Simulation summary

Ga6Ti in P63/mmc / DFT-r2SCAN / free-carrier plasma frequency: 5.06 eV / r.m.s. Fermi speed: 6.57 ×10⁵ m/s / ρ·λ: 14.1 ×10⁻¹⁶ Ω m² / ωp,min: 3.86 eV / maximum plasma energy ħω_p: 5.56 eV / figure of merit ρλ along the optimal transport axis: 11.8 ×10⁻¹⁶ Ω m²
YBiFe6B8O24 in P2 / r2SCAN+U / shear modulus μ: 62.9 GPa / E: 169 GPa / transverse contraction ratio: 0.34 / density ρ: 4.55 g cm⁻³ / bulk modulus (K): 171 GPa / universal elastic anisotropy (AU): 1.2
Ni2Sc3Si4 in Pnma / DFT-r2SCAN / elastic stiffness constant C44: 99.1 GPa / elastic stiffness constant C55: 81.5 GPa / elastic stiffness constant C66: 83.7 GPa
Gd6H2C3O in C2/m / DFT-r2SCAN / formation energy: -0.94 eV atom⁻¹